First-principles data

monoclinic ordered Cd0.4Zn0.6Se0.2S0.2Te0.6 in Cm, monoclinic, Cm atomic arrangement with 56% mixed pairs | Stillinger-Weber (force field) | total energy minus that of the Cm configuration in which 67% of pairs are unlike: 0.342 meV/atom